{"compound": "CrFe4Ga", "space_group": "Imma, No. 74", "method": "DFT-r2SCAN", "site-resolved magnetic moment (Cr) [Bohr magnetons]": -2.49, "site-resolved magnetic moment (Ga) [Bohr magnetons]": -0.07}
{"compound": "BaScSe3", "space_group": "C2/m, No. 12", "method": "r²SCAN+rVV10", "elastic tensor component C46 [GPa]": 4.1}
{"compound": "MoF3 (molybdenum trifluoride)", "space_group": "R-3c, No. 167", "method": "GW (G₀W₀@r²SCAN)", "computed minimum vertical gap between the valence and conduction bands [eV]": 5.11, "computed band gap including spin-orbit coupling [eV]": 4.86, "quasiparticle weight at the valence band maximum": 0.76, "quasiparticle weight at the conduction band minimum": 0.77}
{"compound": "RhP", "space_group": "Pnma", "method": "DFT-r2SCAN", "ρλ product along the least favorable axis [×10⁻¹⁶ Ω m²]": 30.7}